First-principles data

* rhombohedral barium titanium oxide, Ga_Ba: HSE06 nearest-neighbour distance dNN of Ga (neighbour: O), charge +1 1.90 angstrom, Ga dopant offset from the lattice site at q = +1 1.32 angstrom, nearest-neighbour distance dNN of Ga (neighbour: O), charge -1 2.46 angstrom, Ga dopant offset from the lattice site at q = -1 0.35 angstrom